First-principles data

Calculations on Pt at the Si position in 4H-silicon carbide (4H structure, h site of the Si sublattice, defect charge +2, scattering by free carriers omitted, mean over directions) with PBEsol (partly with r2SCAN force constants) + T-matrix and Boltzmann transport (remark: the same calculation in r2SCAN missed its lab check on dopants that give free carriers; the defect's scattering is probably a little low; from a small supercell, whose images affect the defect strongly) yield a concentration of defects at which the phonon thermal conductivity at 300 K falls by 10% of 1.2e+18 per cm³ and a concentration of defects at which the phonon thermal conductivity at 300 K falls by 50% of 3e+19 per cm³.
With PBEsol (partly with r2SCAN force constants) + T-matrix and Boltzmann transport, we obtain for substitutional S in diamond cubic silicon (q = +2, without phonon-carrier scattering) (remark: the same calculation in r2SCAN missed its lab check on dopants that give free carriers; from a small supercell, whose images affect the defect strongly) a concentration of defects at which the phonon thermal conductivity at 300 K falls by 10% of 4.3e+19 per cm³ and a concentration of defects at which the phonon thermal conductivity at 300 K falls by 50% of 7.4e+20 per cm³.
Calculations on W at the In position in indium gallium zinc oxide [R3m] (ordered structure, charge state +3, phonon-carrier scattering neglected, directionally averaged) with r2SCAN + T-matrix and Boltzmann transport (remark: this method missed its lab check on dopants that give free carriers; the defect's scattering is probably a little low; the change in the bonds probably reaches beyond the atoms calculated; the real, disordered material conducts heat much less well) yield a concentration of defects at which the phonon thermal conductivity at 300 K falls by 10% of 1.3e+19 per cm³ and a concentration of defects at which the phonon thermal conductivity at 300 K falls by 50% of 2.7e+20 per cm³.
With HSE06 (partly with r2SCAN force constants) + T-matrix and Boltzmann transport, we obtain for P in an interstitial position in alpha-aluminum oxide [R-3c] (q = +3, w/o free-carrier scattering, directional avg.) (remark: the same calculation in r2SCAN missed its lab check on dopants that give free carriers; the defect's scattering is probably a little low) a concentration of defects at which the phonon thermal conductivity at 300 K falls by 10% of 2e+19 per cm³ and a concentration of defects at which the phonon thermal conductivity at 300 K falls by 50% of 3.4e+20 per cm³.
With HSE06 (partly with r2SCAN force constants) + T-matrix and Boltzmann transport, we obtain for substitutional Ca in carbon [Fd-3m] (q = -1, 1 unpaired spin, without phonon-carrier scattering) (remark: the same calculation in r2SCAN missed its lab check on dopants that give free carriers; leaves out scattering by the defect's spin or reorientation; from a small supercell, whose images affect the defect strongly) a concentration of defects at which the phonon thermal conductivity at 300 K falls by 10% of 1.1e+18 per cm³ and a concentration of defects at which the phonon thermal conductivity at 300 K falls by 50% of 1.6e+19 per cm³.